Task: estimate the HISS result for an O vacancy decorated with NH near the interface of amorphous Al$_2$O$_3$ on amorphous InGaZn$_4$O$_7$ (at a depth of 0.1 Å in amorphous Al$_2$O$_3$ from interface 1) (remark: one site in one model; a metastable level in HSE06; the passivant doesn't stay bonded at the defect; includes a wider rearrangement of the stack; the same calculation in HSE06 missed its lab check).
Answer: (+2/+1) charge transition level above the VBM of amorphous InGaZn$_4$O$_7$ 2.36 eV

Q: What does DFT-HSE06 give for an O vacancy near the interface of amorphous HfO2 on amorphous InGaZn4O7 (4.0 Å into the amorphous InGaZn4O7 from interface 1, at a site bonded to 1 In + 3 Zn) (remark: one site in one model; a metastable level; the glass itself may hold the carrier; not converged with the cell's size; this method missed its lab check)?
A: The (+1/0) charge transition level above the VBM of amorphous InGaZn$_4$O$_7$ is 2.05 eV, the conduction band minimum of amorphous InGaZn$_4$O$_7$ minus the (+1/0) charge transition level is 0.42 eV, the (+1/0) charge transition level above the VBM of amorphous HfO$_2$ is 1.75 eV and the conduction band minimum of amorphous HfO$_2$ minus the (+1/0) charge transition level is 3.81 eV.